Langmuir–Hinshelwood step MoCl5* + BH2* → MoCl4* + BH2Cl* on Mo(111) by rev-vdW-DF2 (remark: this method puts whole depositions too far uphill) => reaction energy at infinite separation of the adsorbed species 0.50 eV